Y2Mo2O7 (Fd-3m) by PBEsol+DMFT -> largest lasting moment of a d shell in the paramagnet 1.673 μB, largest instantaneous moment of a d shell 2.146 μB
MnAsSe, (001)-oriented film, thickness: approx. 8 Å, indexing: ordered cell by PBEsol+DMFT -> largest lasting moment of a d shell in the paramagnet 2.818 μB, largest instantaneous moment of a d shell 3.135 μB
NbRuCo4 (F-43m, No. 216), Zr at the Nb position (Zr_Nb), 1 in every 4 substituted by PBEsol+DMFT -> largest lasting moment of a d shell in the paramagnet 0.536 μB, largest instantaneous moment of a d shell 1.740 μB
IrNi2Sb6 (P-31m, No. 162), (11-20) facet, film thickness 6.6 Å by PBEsol+DMFT -> largest lasting moment of a d shell in the paramagnet 0.042 μB, largest instantaneous moment of a d shell 0.958 μB, mass enhancement of the quasiparticles 1.065
stannite-type copper cadmium tin selenide, Cr at the Cu position (Cr_Cu), 1 in every 10 substituted by PBEsol+DMFT -> largest lasting moment of a d shell in the paramagnet 4.714 μB, largest instantaneous moment of a d shell 4.745 μB
ScNbP (Pnma, No. 62) by PBEsol+DMFT -> largest lasting moment of a d shell in the paramagnet 0.073 μB, largest instantaneous moment of a d shell 1.720 μB, mass enhancement of the quasiparticles 1.048
La4Ni3PtSn2 (Cm, No. 8) by PBEsol+DMFT -> largest lasting moment of a d shell in the paramagnet 0.080 μB, largest instantaneous moment of a d shell 1.009 μB, mass enhancement of the quasiparticles 1.154
rock-salt lead monotelluride, Ti at the Pb position (Ti_Pb), 1 in every 16 substituted by PBEsol+DMFT -> largest lasting moment of a d shell in the paramagnet 2.110 μB, largest instantaneous moment of a d shell 2.331 μB
Ni5Si (Pmmn, No. 59) by PBEsol+DMFT -> largest lasting moment of a d shell in the paramagnet 0.153 μB, largest instantaneous moment of a d shell 1.017 μB, mass enhancement of the quasiparticles 1.663
Li8NbO6 (R-3) by PBEsol+DMFT -> largest lasting moment of a d shell in the paramagnet 0.895 μB, largest instantaneous moment of a d shell 1.480 μB
RhNiCu2 (C2/m, No. 12) by PBEsol+DMFT -> largest lasting moment of a d shell in the paramagnet 0.268 μB, largest instantaneous moment of a d shell 1.197 μB, mass enhancement of the quasiparticles 1.531
Cu2CrSe4 (P-42m, No. 111), 2D sheet, 1 monolayer by PBEsol+DMFT -> largest lasting moment of a d shell in the paramagnet 0.146 μB, largest instantaneous moment of a d shell 1.904 μB
MnPd7 (Fm-3m, No. 225) by PBEsol+DMFT (remark: not the ground state) -> largest lasting moment of a d shell in the paramagnet 4.167 μB, largest instantaneous moment of a d shell 4.236 μB
KMnF2Cl2 (C2/m, No. 12), neutral F vacancy (V_F), 24-atom simulation cell by PBEsol+DMFT (remark: not the ground state) -> largest lasting moment of a d shell in the paramagnet 4.852 μB, largest instantaneous moment of a d shell 4.867 μB
Sc2Ru3Co (R-3m, No. 166), Fe at the Co position (Fe_Co), 1 in every 4 substituted by PBEsol+DMFT -> largest lasting moment of a d shell in the paramagnet 1.698 μB, largest instantaneous moment of a d shell 2.315 μB
HfCo3Al2 (P-3m1, No. 164), Ga at the Co position (Ga_Co) (next to 4 Al and 4 Hf), 1 in every 18 substituted by PBEsol+DMFT -> largest lasting moment of a d shell in the paramagnet 0.374 μB, largest instantaneous moment of a d shell 1.415 μB
divanadium phosphide (Pnma, No. 62) by PBEsol+DMFT -> largest lasting moment of a d shell in the paramagnet 0.223 μB, largest instantaneous moment of a d shell 1.870 μB
NiAgSe3 (C2/m), (010) surface, 5.8 Å film by PBEsol+DMFT -> largest lasting moment of a d shell in the paramagnet 0.185 μB, largest instantaneous moment of a d shell 1.073 μB, mass enhancement of the quasiparticles 1.312
V5Se4 (I4/m, No. 87), Lu at the vanadium position (Lu_V) (12-fold site), 1 in every 15 substituted by PBEsol+DMFT -> largest lasting moment of a d shell in the paramagnet 0.503 μB, largest instantaneous moment of a d shell 1.982 μB
rhombohedral bismuth iron oxide (R3c, No. 161), Cr at the Fe position (Cr_Fe), 1 in every 6 substituted by PBEsol+DMFT -> largest lasting moment of a d shell in the paramagnet 4.704 μB, largest instantaneous moment of a d shell 4.733 μB
AgCrTiS4 (I212121, No. 24), As at the S position (As_S) (next to 1 Ag, 2 Cr and 1 Ti), 1 in every 16 substituted by PBEsol+DMFT -> largest lasting moment of a d shell in the paramagnet 3.054 μB, largest instantaneous moment of a d shell 3.283 μB
La2NiTiO6 (P21/c, No. 14), (010) facet, film thickness 8.3 Å by PBEsol+DMFT -> largest lasting moment of a d shell in the paramagnet 1.856 μB, largest instantaneous moment of a d shell 1.902 μB
La2NiS (Cmcm, No. 63), (001) facet, film thickness 6.2 Å by PBEsol+DMFT -> largest lasting moment of a d shell in the paramagnet 0.050 μB, largest instantaneous moment of a d shell 1.040 μB
Fe2NiAs (I4/mmm, No. 139), P at the As position (P_As), 1 in every 9 substituted by PBEsol+DMFT -> largest lasting moment of a d shell in the paramagnet 2.012 μB, largest instantaneous moment of a d shell 2.433 μB